Simulation summary

When missing O atom with 2 Cl atoms added, near the boundary of amorphous Al2O3 on amorphous InGaZnO4 (0.2 Å into the amorphous InGaZnO4 from interface 1) is calculated with DFT-HSE06 (remark: one site in one model; this method missed its lab check), the Fermi-contact term A_iso for O-17, atom of highest spin density, q = +1 is -90.4 MHz.